DFT results

| crystal | system | method | minimum adsorbate–surface Mo–Mo distance [Å] | closest approach of the molecule's O to any surface Mo atom [Å] | height of the precursor Mo atom above the topmost heavy atom of the undisturbed layer [Å] | adsorbate net charge from Bader analysis [e] |
|---|---|---|---|---|---|---|
| bare Mo(110) | MoOCl4 adsorbed on a full inhibitor layer of trimethoxy(propyl)silane (bound by Si(nPr)(OMe)3 → SiC5H13O2* + CH2O* + ½ H2; 2.0 per nm²), 1.54 nm² cell | r²SCAN+rVV10 | 2.79 | 2.02 | -3.3 | -2.41 |